Q: What does DFT-HSE06 give for ZnSnP2O7 (space group P-1, triclinic)?
A: The calculated lowest direct bandgap is 5.07 eV, the calculated band gap with SOC is 4.98 eV and the calculated direct band gap with SOC is 5.04 eV.

Q: What does r2SCAN+U give for TmCrO3 (space group Pnma)?
A: The average Bader volume of Tm is 11.7 Å^3, the average Bader volume of Cr is 7.4 Å^3 and the average Bader volume of O is 11.4 Å^3.